formula; system; theory; remark; result
Cl-terminated Si(100)-(2×1) (one Cl per dimer atom); "etch step (*Si)2(*SiCl)SnCl + HCl(g) → (*Si)2SnCl2 + *SiHCl (HCl breaking the Sn-Si dimer bond; Sn in place of the reacting Si atom), in-plane cell area of 1.18 nm²"; HSE06-D3(BJ)//r2SCAN+rVV10 with a ωB97M-V cluster correction; not checked against measurements; "adsorption energy ΔE_ads of the unreacted species (more negative = more strongly bound) -0.18 eV; reaction energy from separated reactants to product 0.15 eV"
OH-functionalized amorphous SiO₂ at 4.1 OH/nm²; "etch step (*O)Si(OH)3 + H2O(g) → *OH + Si(OH)4(g) (H2O breaking the last Si-O back bond, with a neighbouring group of the surface as the proton's relay; once the site has reacted with 2 H2O), surface Si with pre-reaction bonds to O of 1.61, 1.61, 1.63 and 1.65 Å, of which the 1.63 Å one breaks, lateral cell area 1.45 nm²"; r2SCAN+rVV10; "not checked against measurements; one patch of a glass that a learned potential made; one site of one small amorphous model; the surface is metastable, as it has a lower form"; "adsorption energy ΔE_ads of the unreacted species (more negative = more strongly bound) -0.78 eV; E_rxn (non-interacting products minus non-interacting reactants) 0.80 eV; reaction energy ΔE at the most favourable site found (isolated reactants to isolated products) 0.67 eV; reaction energy from separated reactants to adsorbed products -0.32 eV; desorption energy of the gas-phase product 1.12 eV"